Simulation summary

- SnF2Br2 [Cmmm], +1.2% biaxial strain in the (010) plane: r2SCAN+D3(BJ) mean atomic volume 28.2 Å^3/atom
- Sc2InAlN4 [Pmmm], at 15 GPa: PBE hole effective mass (harmonic mean over directions) 0.436 mₑ
- hafnium tungsten aluminum carbide (Hf2W2AlC3) [P-3m1]: SevenNet-l3i5 (machine-learned potential) (remark: without LO-TO splitting) maximum zone-center phonon frequency (no LO-TO splitting) 696 1/cm
- ordered Sc0.5Ga0.5N [R-3m]: PBE (remark: without LO-TO splitting) maximum zone-center phonon frequency (no LO-TO splitting) 620 1/cm
- Hf3SiO8 [Immm]: PBEsol mean atomic volume 11.2 Å^3/atom
- lutetium indium phosphide (Lu3In2P5) [C2/m]: LDA density 7.478 g cm⁻³, mean nearest-neighbour distance 2.705 Å, lattice parameter a 12.70 Å, unit-cell parameter b 3.870 Å, c 9.442 Å, conventional unit cell angle β 119.5 deg
- titanium palladium nickel silicide (Ti2PdNiSi4) [Pm], at 1.5 GPa: PBEsol longest Si–X distance (X = first-shell neighbor) 2.891 Å, (V − V_0)/V_0 -0.967 %
- scandium niobium silicide (ScNbSi2) [Pmc2_1]: PBEsol calculated VBM–CBM gap 0.00 eV